Simulation summary

DFT (LDA) predicts that Zr₃Hf₂AlC₂ (P3m1, trigonal) has an electronic density of states near the Fermi level (within about 0.2 eV) of 0.435 states/eV per atom. DFT-HSE06 gives Ta₃W (Pm-3n, cubic) an electronic density of states near the Fermi level (within about 0.2 eV) of 0.895 states/eV per atom. DFT-PBEsol gives TaMo₃ (P4/mmm, tetragonal) an electronic density of states near the Fermi level (within about 0.2 eV) of 0.505 states/eV per atom, a mean Fermi velocity ⟨vF⟩ of 6.757 10⁵ m/s, a shear modulus (VRH average) of 116.4 GPa, a polycrystalline Young's modulus (Hill) of 304.5 GPa, a C11 of 464.4 GPa and a C12 of 165.6 GPa. DFT-PBEsol predicts that LaPdAs (I4₁md, tetragonal) has an electronic density of states near the Fermi level (within about 0.2 eV) of 0.477 states/eV per atom, a shear modulus (VRH average) of 37.04 GPa, a polycrystalline Young's modulus (Hill) of 99.45 GPa, a C11 of 151.9 GPa, a C12 of 75.45 GPa and a C13 of 76.91 GPa. DFT-PBEsol gives CdSc2Ag (P4/mmm) (on the lattice of CdY2Ag) an electronic density of states near the Fermi level (within about 0.2 eV) of 1.086 states/eV per atom and a mean Fermi velocity ⟨vF⟩ of 2.815 10⁵ m/s. TPSS predicts that MgGa (P-6m2) has an electronic density of states near the Fermi level (within about 0.2 eV) of 0.372 states/eV per atom and a mean Fermi velocity ⟨vF⟩ of 12.18 10⁵ m/s. DFT-PBEsol predicts that TaCu₂Al₃ (P4/mmm, tetragonal) has an electronic density of states near the Fermi level (within about 0.2 eV) of 0.376 states/eV per atom, a shear modulus (VRH average) of 62.77 GPa, a polycrystalline Young's modulus (Hill) of 164.4 GPa, a C11 of 226.9 GPa, a C12 of 98.70 GPa and a C13 of 120.1 GPa. SCAN predicts that Sn₃SiGe₄ (Cm, monoclinic) (0.5 GPa) has an electronic density of states near the Fermi level (within about 0.2 eV) of 0.086 states/eV per atom. PBEsol+SOC predicts that V2ZrS5Te (P3m1) has an electronic density of states near the Fermi level (within about 0.2 eV) of 0.548 states/eV per atom, a largest local spin magnetic moment μ_spin of 0.731 μB and a max. abs. orbital moment on a single atom of 0.014 μB. DFT-PBEsol predicts that NbGe (P6₃/mmc, hexagonal) (lattice parameters set to HfGe values) has an electronic density of states near the Fermi level (within about 0.2 eV) of 1.017 states/eV per atom, a mean Fermi velocity ⟨vF⟩ of 4.068 10⁵ m/s, a direction-averaged Drude plasma frequency of 5.383 eV, a ħω_p,ab of 4.922 eV, an ωp ∥ c of 6.202 eV and a direction-averaged ρλ of 8.070 10⁻¹⁶ Ω m². DFT-r2SCAN predicts that BaMgPd₂Zn₂ (P-3m1, trigonal) (+1% (11-20) biaxial strain, out-of-plane dimension fixed) has an electronic density of states near the Fermi level (within about 0.2 eV) of 0.411 states/eV per atom, a strain-induced change in total energy of 1.542 meV per atom and an average in-plane stress (tensile positive) of 1.173 GPa. DFT-r2SCAN gives NbRuNiAl (I-4m2, tetragonal) an electronic density of states near the Fermi level (within about 0.2 eV) of 0.608 states/eV per atom and a mean Fermi velocity ⟨vF⟩ of 2.450 10⁵ m/s. r2SCAN+rVV10 gives YFe₂Ga₂C (P4/mmm, tetragonal) an electronic density of states near the Fermi level (within about 0.2 eV) of 0.487 states/eV per atom. DFT-HSE06 gives Hf₃TiRh₂ (P4mm, tetragonal) ((001) biaxial strain, ε = -1.5%) an electronic density of states near the Fermi level (within about 0.2 eV) of 0.380 states/eV per atom, a strain-induced change in total energy of 6.901 meV per atom and an average in-plane stress (tensile positive) of -4.119 GPa. DFT-HSE06 gives WMoIrCo (Pmmm) (remark: doubtful: a missing or small moment may come from starting with too little spin, or none) an electronic density of states near the Fermi level (within about 0.2 eV) of 0.378 states/eV per atom and a mean Fermi velocity ⟨vF⟩ of 8.055 10⁵ m/s. HISS predicts that Ti3Pt4 (I4/mmm) (on the lattice of Ti3Cu4) has an electronic density of states near the Fermi level (within about 0.2 eV) of 0.582 states/eV per atom. DFT-PBEsol predicts that BaCuZnGa (R3m, rhombohedral) has an electronic density of states near the Fermi level (within about 0.2 eV) of 0.616 states/eV per atom, a mean Fermi velocity ⟨vF⟩ of 4.442 10⁵ m/s, a shear modulus (VRH average) of 23.06 GPa, a polycrystalline Young's modulus (Hill) of 60.01 GPa, a C11 of 116.0 GPa and a C12 of 40.82 GPa. MS-B86bl gives YAl₂ (P6/mmm, hexagonal) ((0001) biaxial strain, ε = -2%) an electronic density of states near the Fermi level (within about 0.2 eV) of 0.398 states/eV per atom, a mean Fermi velocity ⟨vF⟩ of 6.209 10⁵ m/s and an average in-plane stress (tensile positive) of -3.627 GPa. MVS gives Fr2CuF5 (P4/mmm) an electronic density of states near the Fermi level (within about 0.2 eV) of 0.493 states/eV per atom, a DOS spin polarization near EF of 37.31 % and a largest local spin magnetic moment μ_spin of 1.086 μB. sX-LDA predicts that ZrTaSe₃Te (P3m1, trigonal) (4 GPa) has an electronic density of states near the Fermi level (within about 0.2 eV) of 0.592 states/eV per atom. DFT-PBEsol gives L12 Pt₃Sn (Pm-3m, cubic) ((111) biaxial strain, ε = +1%) an electronic density of states near the Fermi level (within about 0.2 eV) of 0.313 states/eV per atom, a mean Fermi velocity ⟨vF⟩ of 3.062 10⁵ m/s, a strain-induced change in total energy of 3.266 meV per atom and an average in-plane stress (tensile positive) of 3.126 GPa. DFT-PBEsol predicts that TiRhCuGa (F-43m, cubic) (+2.4% (111) biaxial strain, out-of-plane dimension fixed) has an electronic density of states near the Fermi level (within about 0.2 eV) of 0.827 states/eV per atom, a mean Fermi velocity ⟨vF⟩ of 2.763 10⁵ m/s, a strain-induced change in total energy of 19.10 meV per atom and an average in-plane stress (tensile positive) of 8.762 GPa. DFT-r2SCAN predicts that Pt₃Zn₂Sb (P-3m1, trigonal) (lattice parameters set to Rh₃Zn₂Sb values) has an electronic density of states near the Fermi level (within about 0.2 eV) of 0.324 states/eV per atom, a direction-averaged Drude plasma frequency of 6.426 eV, a ħω_p,ab of 6.215 eV, an ωp ∥ c of 6.829 eV, a direction-averaged ρλ of 9.938 10⁻¹⁶ Ω m² and a product of resistivity and electron mean free path in the ab plane of 10.93 10⁻¹⁶ Ω m². DFT-r2SCAN gives La₃BiAs₂ (Immm, orthorhombic) an electronic density of states near the Fermi level (within about 0.2 eV) of 0.067 states/eV per atom. DFT (LDA) gives Sc2SnSb (R-3m) an electronic density of states near the Fermi level (within about 0.2 eV) of 0.402 states/eV per atom and a mean Fermi velocity ⟨vF⟩ of 5.772 10⁵ m/s. DFT-r2SCAN predicts that Hf₂Mo (P-3m1, trigonal) has an electronic density of states near the Fermi level (within about 0.2 eV) of 1.091 states/eV per atom, a direction-averaged Drude plasma frequency of 4.096 eV, a ħω_p,ab of 3.946 eV, an ωp ∥ c of 4.380 eV, a direction-averaged ρλ of 10.69 10⁻¹⁶ Ω m² and a product of resistivity and electron mean free path in the ab plane of 11.34 10⁻¹⁶ Ω m². DFT-PBEsol gives La3GaO (P4/mmm) an electronic density of states near the Fermi level (within about 0.2 eV) of 0.899 states/eV per atom, a shear modulus (VRH average) of 21.52 GPa, a polycrystalline Young's modulus (Hill) of 57.49 GPa, a C11 of 84.34 GPa, a C12 of 65.05 GPa and a C13 of 52.19 GPa. optB88-vdW gives InBiO₂ (P6₃/mmc, hexagonal) ((11-20) biaxial strain, ε = -3.6%) an electronic density of states near the Fermi level (within about 0.2 eV) of 0.150 states/eV per atom and an average in-plane stress (tensile positive) of -8.392 GPa. WC predicts that ZrAu3 (P63/mmc) has an electronic density of states near the Fermi level (within about 0.2 eV) of 0.672 states/eV per atom. r2SCAN+SOC predicts that InAl₃N₃As (Pm, monoclinic) has an electronic density of states near the Fermi level (within about 0.2 eV) of 0.048 states/eV per atom. LDA (VWN) gives CaTi2Ga4 (I4/mmm) (remark: doubtful: the average over energy may be far from the value at the Fermi level itself, and can even change the other way) an electronic density of states near the Fermi level (within about 0.2 eV) of 0.854 states/eV per atom. vdW-DF-cx gives TiNbGaAl (Pmmm, orthorhombic) an electronic density of states near the Fermi level (within about 0.2 eV) of 0.559 states/eV per atom and a mean Fermi velocity ⟨vF⟩ of 4.790 10⁵ m/s.